First-principles data

* 2H-VTe2 [P63/mmc], sheet, 4 layers: DFT (r2SCAN) E_vac − E_CBM 4.87 eV
* K2NiF4-type MnO4Sr2, neutral Cu interstitial (Cu_{i}), vs. pure elements, 28 atoms/cell: PW91 (remark: doubtful: it includes the strain energy of another functional's geometry) energy of formation 3.49 eV